r2SCAN+rVV10//rev-vdW-DF2 run on reaction Ir(CH2CHCHCH2)(Cp)* + O* → Ir(Cp)* + CH2CHCHCH2O* on Ir(211) (remark: this method puts whole depositions too far uphill) finished: reaction energy for separately adsorbed reactants and products = -1.02 eV
HISS run on Cl-for-O substitution in amorphous In-Ga oxide with 1 In to every 1 Ga (remark: a learned potential made the glass; not checked against measurements; some of its traps are shallow in r2SCAN, and may ionise in a larger cell) finished: site-to-site standard deviation of the +1/-1 thermodynamic transition level = 0.43 eV
r2SCAN+rVV10 run on amorphous Si3N4 with 4.3 NH2 and 4.3 NH per nm², etch step (*N)2SiF2 + HF(g) → (*N)SiF3 + *NH (HF breaking the Si-N back bond; once the site has reacted with 1 HF; the site also has a dative bond to *NH), at the Si that starts bonded to F at 1.64, F at 1.68, N at 1.86, N at 1.96 and N at 1.97 Å, whose 1.86 Å bond breaks, 1.16 nm² cell (remark: its edge-sharing tetrahedra may be unusually reactive; one patch of a glass that a learned potential made; one site of one small amorphous model; the surface is metastable, as it has a lower form) finished: product Si-F bond length (new bond) = 1.65 angstrom, product N-H bond length (new bond) = 1.02 angstrom
PBEsol run on hydroxylated (-111) face of monoclinic-phase HfO2 with singly coordinated OH at 2.3 nm⁻² and bridging OH at 2.3 nm⁻², band of the Hf-O stretch of OH bonded to Hf (mixed with the torsion of OH bonded to Hf; one mode per cell) at the reacting site before the step O-H* + SiMe2(NMe2)2 → O-SiMe2(NMe2)* + HNMe2, supercell cross-section 1.3 nm² (remark: not checked against measurements; rough, from few k-points) finished: absolute IR intensity A per cell (E ∥ surface, both directions summed) = 26 km/mol